| Compound | Space group | Case | Method | Remark | Result |
|---|---|---|---|---|---|
| MgZn$_{2}$O$_{3}$ | R3 | neutral missing Mg atom (VMg) (site 2 of 2), 24-atom cell | r2SCAN | - | net spin magnetization integrated over the cell 2 μB; largest local spin magnetic moment μ$_{spin}$ 0.325 μB |
| In₄TeSeS₂ | P3m1, #156 | As substituting for Se, 1 in 4 | HSE06 | doubtful | net spin magnetization integrated over the cell 0.500 μB; largest local spin magnetic moment μ$_{spin}$ 0.121 μB |
| silver plumbite | C2/c | substitutional N impurity at the O site (NO), 12.5% N | PBE | doubtful: the moment doesn't fit the electron count, so bands are partly filled on this k-mesh | net spin magnetization integrated over the cell 0.779 μB; largest local spin magnetic moment μ$_{spin}$ 0.252 μB |
| Mo4Se3S5 | Cm | Sc substituting for Mo (site 2 of 4), 25% Sc | rSCAN | - | net spin magnetization integrated over the cell 1.064 μB; largest local spin magnetic moment μ$_{spin}$ 0.672 μB |
| cadmium selenite | Pnma | substitutional N impurity at the O site (NO) (1-fold site), 8.33% N | WC | - | net spin magnetization integrated over the cell 1 μB; largest local spin magnetic moment μ$_{spin}$ 0.680 μB |
| ScAlN$_{2}$ | P3m1 | neutral Cu interstitial (Cu$_\text{i}$), 36-atom cell | PBEsol | doubtful | net spin magnetization integrated over the cell 0.321 μB; largest local spin magnetic moment μ$_{spin}$ 0.052 μB |
| La$_{2}$Y$_{2}$Lu$_{2}$O$_{9}$ | P3m1 | neutral Cu interstitial (Cu$_\text{i}$), 45-atom cell | r2SCAN | doubtful | net spin magnetization integrated over the cell 1 μB |
| Mo$_{2}$S$_{3}$Se | Pmm2 | substitutional Sb impurity at the Se site (SbSe), 1 in 4 | HSE06 | doubtful | net spin magnetization integrated over the cell 0.499 μB; largest local spin magnetic moment μ$_{spin}$ 0.104 μB |
| titanium orthosilicate | P2/c | substitutional N impurity at the O site (NO) (next to 2 Si and 1 Ti), 4.17% N | vdW-DF-cx | - | net spin magnetization integrated over the cell 1 μB; largest local spin magnetic moment μ$_{spin}$ 0.660 μB |
| Sn4S5Se3 | R3m | Nb substituting for Sn (next to 3 S and 3 Se), 1 in 8 | PBEsol | doubtful: the moment doesn't fit the electron count, so bands are partly filled on this k-mesh | net spin magnetization integrated over the cell 0.767 μB; largest local spin magnetic moment μ$_{spin}$ 0.334 μB |
| trilithium antimonide | P6$_{3}$/mmc | substitutional Mg impurity at the Li site (MgLi) (9-fold site), 1.85% Mg | LDA | doubtful | net spin magnetization integrated over the cell 0.250 μB; largest local spin magnetic moment μ$_{spin}$ 0.021 μB |
| ScGaN$_{2}$ | P3m1 | neutral missing Sc atom (VSc), 36-atom cell | PBE | doubtful: the moment doesn't fit the electron count, so bands are partly filled on this k-mesh | net spin magnetization integrated over the cell 2.115 μB; largest local spin magnetic moment μ$_{spin}$ 0.631 μB |
| NaCl-type sodium bromide | - | substitutional Hg impurity at the Na site (HgNa), 1 in 16 | PBE+D3(BJ) | - | net spin magnetization integrated over the cell 0.950 μB; largest local spin magnetic moment μ$_{spin}$ 0.401 μB |
| CsGaS$_{2}$-mC16 | - | neutral missing Ga atom (VGa), 32-atom cell | r2SCAN | - | net spin magnetization integrated over the cell 1 μB; largest local spin magnetic moment μ$_{spin}$ 0.338 μB |
| cadmium(II) iodide | - | substitutional Al impurity at the Cd site (AlCd) in a sheet, under +2.25% of biaxial strain in its plane, 14.3% Al | PBEsol | doubtful | net spin magnetization integrated over the cell 1 μB |
| BiSb$_{3}$Se$_{6}$ | - | substitutional Sn impurity at the Sb site (SnSb) (site 1 of 3) in a sheet, 1 in 6 | rev-vdW-DF2 | doubtful | net spin magnetization integrated over the cell 0.000 μB; largest local spin magnetic moment μ$_{spin}$ 0.000 μB |
| CsI3 | Pnma | Te substituting for I (4-fold site), 8.33% Te | PBE+D3(BJ) | - | net spin magnetization integrated over the cell 1 μB; largest local spin magnetic moment μ$_{spin}$ 0.341 μB |
| hafnium orthosilicate | Cmmm | neutral missing Si atom (VSi), 24-atom cell | PBEsol | - | net spin magnetization integrated over the cell 3.945 μB; largest local spin magnetic moment μ$_{spin}$ 0.454 μB |
| BeBr2 | Ibam | neutral F interstitial, 30-atom cell | PBE+D3 | - | net spin magnetization integrated over the cell 1 μB; largest local spin magnetic moment μ$_{spin}$ 0.175 μB |
| Cd2GaTaP4 | Pmm2 | Ge substituting for P (next to 2 Cd and 2 Ta), 1 in 16 | PBE0 | doubtful | net spin magnetization integrated over the cell 1 μB |
| SiC$_{7}$ | P$\bar{4}$2m | neutral H interstitial (H$_\text{i}$), under +0.8% of biaxial strain in the (001) plane, 32-atom cell | PW91 | - | net spin magnetization integrated over the cell 1 μB; largest local spin magnetic moment μ$_{spin}$ 0.368 μB |
| RbPb$_{2}$PBr$_{2}$ | P$\bar{6}$m2 | substitutional Se impurity at the Br site (SeBr), 12.5% Se | r2SCAN | doubtful: the moment doesn't fit the electron count, so bands are partly filled on this k-mesh | net spin magnetization integrated over the cell 0.744 μB; largest local spin magnetic moment μ$_{spin}$ 0.093 μB |
| Pb$_{3}$SnS$_{4}$ | P4/mmm | neutral S-on-Sn antisite defect (SSn), 32-atom cell | PBE | doubtful: the moment doesn't fit the electron count, so bands are partly filled on this k-mesh | net spin magnetization integrated over the cell 1.798 μB; largest local spin magnetic moment μ$_{spin}$ 0.773 μB |
| In3GaSe2S2 | P3m1 | Pb substituting for In (site 1 of 3), 8.33% Pb | PBE+D3(BJ) | doubtful: the moment doesn't fit the electron count, so bands are partly filled on this k-mesh | net spin magnetization integrated over the cell 0.557 μB; largest local spin magnetic moment μ$_{spin}$ 0.088 μB |